Simulation summary

| formula | symmetry | system | functional | cell volume per atom [Å³ per atom] |
|---|---|---|---|---|
| orthorhombic AgCo5Al6 | Cmmm, orthorhombic | - | BEEF-vdW | 12.5 |
| tetragonal Mn2Al | I4/mmm, tetragonal | biaxially strained by -1% in the (110) plane | hybrid DFT (HSE06) | 11.0 |